compound & case & theory & remark & result \\
\hline
N vacancy near the Si₃N₄/polar-Al₀.₂₅Ga₀.₇₅N interfaces & 3.9 Å into the Al0.25Ga0.75N from interface 1, the metal face, (0001), of Al0.25Ga0.75N against Si3N4, at a site bonded to 4 Ga & hybrid DFT (HSE06) & one site in one model; a metastable level; this method missed its lab check & defect transition level (+3/+2) above EV of Al₀.₂₅Ga₀.₇₅N 0.69 eV; Ec − E(+3/+2), Al₀.₂₅Ga₀.₇₅N 3.03 eV; E(+3/+2) − EV, with EV of amorphous Si₃N₄ -0.11 eV; conduction band minimum of amorphous Si₃N₄ minus the (+3/+2) charge transition level 4.55 eV; defect transition level (+2/+1) above EV of Al₀.₂₅Ga₀.₇₅N 0.59 eV; Ec − E(+2/+1), Al₀.₂₅Ga₀.₇₅N 3.14 eV \\
H_i near the Al₂O₃/Al₀.₂₅Ga₀.₇₅N(0001) interface & 0.9 Å into the Al0.25Ga0.75N from interface 2, the N face, (000-1), of Al0.25Ga0.75N against Al2O3, bonded to 1 N at charge +1, bonded to 2 Al at charge -1 & hybrid DFT (HSE06) & one site in one model; one charge is only metastable; the H stays a proton, with its electrons on the stack's own atoms; this method missed its lab check & defect transition level (+1/0) above EV of Al₀.₂₅Ga₀.₇₅N 4.72 eV; Ec − E(+1/0), Al₀.₂₅Ga₀.₇₅N -1.01 eV; E(+1/0) − EV, with EV of amorphous Al₂O₃ 5.75 eV; conduction band minimum of amorphous Al₂O₃ minus the (+1/0) charge transition level -0.31 eV \\
V_Ga near the SiO₂/Al₀.₂₅Ga₀.₇₅N interface on the polar faces of Al₀.₂₅Ga₀.₇₅N & 5.8 Å into the Al0.25Ga0.75N from interface 1, the metal face, (0001), of Al0.25Ga0.75N against SiO2, at a site bonded to 4 N & TASK & one site in one model; a metastable level in HSE06; the defect moves or rebonds away from this site; an unsure charge correction; a broken-symmetry spin state; the same calculation in HSE06 missed its lab check & defect transition level (+3/0) above EV of Al₀.₂₅Ga₀.₇₅N 0.52 eV \\